compound  space group  case  method  remark  result
wurtzite AlN  P6$_{3}$mc  Li-Hf pair (LiAl–HfAl), charge 0, spin 1/2, about C1 symmetry, nucleus: N with 3 Al at 1.89 to 1.91 Å and 1 Li at 2.26 Å, with the most spin  DD-PBE0 on HSE06 geometries  -  a$_{iso}$(¹⁴N) 20.9 MHz; dipolar hyperfine coupling T of ¹⁴N (A∥ = A$_{iso}$ + 2T) 36.0 MHz; ¹⁴N quadrupole coupling constant e²qQ/h 5.69 MHz; Voronoi spin population of the atom 0.774 electrons
wurtzite GaN  P6$_{3}$mc  interstitial Ru (Ru$_{i}$), charge +1, spin 1/2, about Cs symmetry, nucleus: N with 4 Ga at 1.90 to 2.07 Å and 1 Ru at 2.33 Å, 2.33 Å from the atom with the most spin  r²SCAN on HSE06 geometries  this charge is never the stable one; in a test radical the isotropic part was over 25% off the all-electron value  a$_{iso}$(¹⁴N) 50.4 MHz; dipolar hyperfine coupling T of ¹⁴N (A∥ = A$_{iso}$ + 2T) 3.60 MHz
C  Fd$\bar{3}$m  S-N pair (SC–NC), charge +2, spin 1/2, about C3v symmetry, nucleus: N with 3 C at 1.49 Å and 1 S at 1.98 Å, part of the defect and with the most spin  r²SCAN on HSE06 geometries  in a test radical the isotropic part was over 25% off the all-electron value  a$_{iso}$(¹⁴N) 106 MHz; dipolar hyperfine coupling T of ¹⁴N (A∥ = A$_{iso}$ + 2T) 28.4 MHz
theta-Al2O3  C2/m  N on O's site next to N on O's site, charge -1, spin 1/2, on the O site with 3 Al at a mean 1.79 Å and the O site with 3 Al at a mean 1.79 Å, about C2h symmetry, nucleus: N with 3 Al at 1.78 to 1.85 Å, part of the defect and with the most spin, mean of 2 alike  DD-PBE0 on HSE06 geometries  this charge is never the stable one  a$_{iso}$(¹⁴N) 43.2 MHz; dipolar hyperfine coupling T of ¹⁴N (A∥ = A$_{iso}$ + 2T) 23.8 MHz; ¹⁴N quadrupole coupling constant e²qQ/h 2.55 MHz; Voronoi spin population of the atom 0.475 electrons
rock salt MgO  -  N-N pair (NO–NO), charge +3, spin 1/2, about C2v symmetry, nucleus: N with 1 N at 1.19 Å and 4 Mg at 1.98 to 2.51 Å, part of the defect, 1.19 Å from the atom with the most spin  PBEsol on HSE06 geometries  -  a$_{iso}$(¹⁴N) 1.81 MHz; dipolar hyperfine coupling T of ¹⁴N (A∥ = A$_{iso}$ + 2T) 23.4 MHz; ¹⁴N quadrupole coupling constant e²qQ/h 5.52 MHz; Voronoi spin population of the atom 0.379 electrons
h-BN  P63/mmc  Be on B's site next to Be on B's site, at the measured lattice, charge 0, spin 1, about C1 symmetry, nucleus: N with 1 B at 1.42 Å and 2 Be at 1.59 to 1.60 Å, with the most spin  DD-PBE0 on HSE06 geometries  -  a$_{iso}$(¹⁴N) 10.1 MHz; dipolar hyperfine coupling T of ¹⁴N (A∥ = A$_{iso}$ + 2T) 17.7 MHz; ¹⁴N quadrupole coupling constant e²qQ/h 5.73 MHz; Voronoi spin population of the atom 0.723 electrons
beta-Si$_{3}$N$_{4}$  -  Si-Ge pair (SiN–GeSi), charge +2, spin 1/2, on the N site with 3 Si at a mean 1.74 Å, about Cs symmetry, nucleus: N with 3 Si at 1.73 Å, 5.39 Å from the atom with the most spin, mean of 2 alike  HSE06  -  a$_{iso}$(¹⁴N) 1.17 MHz; dipolar hyperfine coupling T of ¹⁴N (A∥ = A$_{iso}$ + 2T) 0.28 MHz; ¹⁴N quadrupole coupling constant e²qQ/h -2.33 MHz; asymmetry parameter η 0.08; Voronoi spin population of the atom 0.005 electrons; site-projected net spin of p character (PAW sphere) 0.003 electrons
sinoite (Si$_{2}$N$_{2}$O)  -  O-B pair (ON–BSi), charge -1, spin 1/2, about C1 symmetry, nucleus: N with 1 B at 1.54 Å and 2 Si at 1.70 to 1.71 Å, 1.54 Å from the atom with the most spin  r²SCAN on HSE06 geometries  this charge is never the stable one; in a test radical the isotropic part was over 25% off the all-electron value  a$_{iso}$(¹⁴N) 16.4 MHz; dipolar hyperfine coupling T of ¹⁴N (A∥ = A$_{iso}$ + 2T) 2.58 MHz
rutile SnO$_{2}$  P4$_{2}$/mnm  N-Al pair (NO–AlSn), charge -1, spin 1/2, about C2v symmetry, nucleus: N with 1 Al at 2.03 Å and 2 Sn at 2.11 Å, part of the defect and with the most spin  DD-PBE0 on HSE06 geometries  -  a$_{iso}$(¹⁴N) 28.1 MHz; dipolar hyperfine coupling T of ¹⁴N (A∥ = A$_{iso}$ + 2T) 41.2 MHz; ¹⁴N quadrupole coupling constant e²qQ/h 4.34 MHz; Voronoi spin population of the atom 0.935 electrons
monoclinic HfO$_{2}$  -  Zr-N pair (ZrHf–NO), charge +2, spin 1/2, on the O site with 3 Hf at a mean 2.08 Å, about C1 symmetry, nucleus: N with 1 O at 1.38 Å, 1 Zr at 2.15 Å and 1 Hf at 2.24 Å, part of the defect and with the most spin  PBEsol on HSE06 geometries  -  a$_{iso}$(¹⁴N) 22.3 MHz; dipolar hyperfine coupling T of ¹⁴N (A∥ = A$_{iso}$ + 2T) 35.5 MHz; ¹⁴N quadrupole coupling constant e²qQ/h -6.41 MHz; Voronoi spin population of the atom 0.698 electrons
zinc blende GaP  -  H-N pair (H$_{i}$–N$_{P}$), charge 0, spin 1/2, about C3v symmetry, nucleus: N with 1 H at 1.04 Å and 3 Ga at 2.03 Å, part of the defect, 3.16 Å from the atom with the most spin  DD-PBE0 on HSE06 geometries  -  a$_{iso}$(¹⁴N) 57.7 MHz; dipolar hyperfine coupling T of ¹⁴N (A∥ = A$_{iso}$ + 2T) 4.00 MHz; ¹⁴N quadrupole coupling constant e²qQ/h 0.02 MHz; Voronoi spin population of the atom 0.076 electrons
α-quartz SiO2  P3221  N on O's site next to interstitial Li, charge -1, spin 1/2, about C1 symmetry, nucleus: N with 2 Si at 1.62 to 1.63 Å and 1 Li at 1.89 Å, part of the defect, 4.43 Å from the atom with the most spin  r²SCAN on HSE06 geometries  this charge is never the stable one; in a test radical the isotropic part was over 25% off the all-electron value  a$_{iso}$(¹⁴N) 1.22 MHz; dipolar hyperfine coupling T of ¹⁴N (A∥ = A$_{iso}$ + 2T) 0.10 MHz
hexagonal La$_{2}$O$_{3}$  P$\bar{3}$m1  H-N pair (H$_{i}$–N$_{O}$), charge +1, spin 1/2, on the O site with 6 La at a mean 2.73 Å, about C1 symmetry, nucleus: N with 1 H at 1.03 Å and 6 La at 2.78 to 2.92 Å, part of the defect and with the most spin  HSE06  this charge is never the stable one  a$_{iso}$(¹⁴N) 19.1 MHz; dipolar hyperfine coupling T of ¹⁴N (A∥ = A$_{iso}$ + 2T) 37.8 MHz; ¹⁴N quadrupole coupling constant e²qQ/h -5.52 MHz; asymmetry parameter η 0.89; Voronoi spin population of the atom 0.795 electrons; s-projected spin magnetization within the atom's PAW sphere 0.017 electrons